Simulation summary

Crystal  Case  Theory  Remark  Result
bare Rh(111)  MoO2Cl2 adsorbed on a full inhibitor layer of butanethiol (bound by BuSH → C4H9S* + ½ H2; 7.0 per nm²), less one molecule per cell,, 0.99 nm² cell  transition-state theory on optB88-vdW//r2SCAN+rVV10  not checked against measurements; its electronic state is in doubt; r2SCAN+rVV10's magnetism here may be an artefact; the reference layer relaxed to a lower form; with estimated vibrations  Arrhenius activation energy E$_{a}$,des for desorption of the intact molecule, T = 400 °C 0.67 eV; log10 of the rate coefficient for molecular desorption in s⁻¹ at 250 °C 10.0; log10 of the rate coefficient for molecular desorption in s⁻¹ at 400 °C 11.4; log10 of the rate coefficient for molecular desorption in s⁻¹ at 550 °C 12.3
hydroxylated (0001) surface of wurtzite ZnO with 5.6 bridging OH groups per nm²  tricarbonyl(trimethylenemethane)ruthenium adsorbed on a full inhibitor layer of (dimethylamino)trimethylsilane (bound by SiMe3(NMe2) + H* → SiC3H9* + C2H7N; 2.8 per nm²), less one molecule per cell,, slab cell with a surface area of 1.44 nm²  transition-state theory on HSE06-D3(BJ)//r2SCAN+rVV10  not checked against measurements; the polar slab has an unscreened field; with estimated vibrations  Arrhenius activation energy E$_{a}$,des for desorption of the intact molecule, T = 250 °C 0.75 eV; log10 of the rate coefficient for molecular desorption in s⁻¹ at 150 °C 8.6; log10 of the rate coefficient for molecular desorption in s⁻¹ at 250 °C 10.4; log10 of the rate coefficient for molecular desorption in s⁻¹ at 350 °C 11.5
clean TiN(100)  Mo(CO)6 adsorbed on a full inhibitor layer of bis(dimethylamino)dimethylsilane (bound by SiMe2(NMe2)2 → SiC4H12N* + C2H6N*; 1.1 per nm²), slab cell with a surface area of 1.78 nm²  transition-state theory on r2SCAN+rVV10  not checked against measurements; with estimated vibrations  Arrhenius activation energy E$_{a}$,des for desorption of the intact molecule, T = 250 °C 0.72 eV; log10 of the prefactor of molecular desorption in s⁻¹ at 250 °C 19.7; log10 of the rate coefficient for molecular desorption in s⁻¹ at 150 °C 11.1; log10 of the rate coefficient for molecular desorption in s⁻¹ at 250 °C 12.8
OH-terminated amorphous HfO$_{2}$ (6.7 OH nm⁻²)  HfCl4 adsorbed on a full inhibitor layer of phenylphosphonic acid (bound by PhPO3H2 + OH* → PC6H5O3* + H* + H2O; 3.3 per nm²), less one molecule per cell,, slab cell with a surface area of 1.19 nm²  transition-state theory on r2SCAN+rVV10  not checked against measurements; one patch of a glass that a learned potential made; with estimated vibrations  Arrhenius activation energy E$_{a}$,des for desorption of the intact molecule, T = 250 °C 1.49 eV; log10 of the prefactor of molecular desorption in s⁻¹ at 250 °C 17.7; log10 of the rate coefficient for molecular desorption in s⁻¹ at 150 °C 0.0; log10 of the rate coefficient for molecular desorption in s⁻¹ at 250 °C 3.4; log10 of the rate coefficient for molecular desorption in s⁻¹ at 350 °C 5.7